Simulation summary

Formula & Space group & System & Theory & Theoretical minimum direct band gap [eV] & lab value \\
\hline
corundum-type In2O3 & - & +0.75% equibiaxial strain in (11-20) & HSE06 & 2.665 & In2O3 (Ia-3): optical gap = 3.75 eV (direct, undoped) \\
BeCdZn2Te4 & P-4m2 & - & PBEsol & 1.350 & - \\
rock-salt GaN & - & - & PBEsol & 2.789 & GaN (P63mc): band gap = 3.39 eV (bulk) \\
InGa2AlP4 & I-4 & - & HSE06 & 2.364 & - \\
ZnCd2Al2Se6 & P1 & - & r2SCAN & 2.083 & - \\
Lu2S2Te & Immm, #71 & same cell size and shape as Sc2S2Te & DD-r2SCANH & 2.726 & - \\
Y2ScGaN4 & Pmmm, #47 & - & WC & 0.416 & - \\
pseudocubic Si3P4 & P-43m, #215 & - & GW (G0W0 from HSE06) & 1.309 & - \\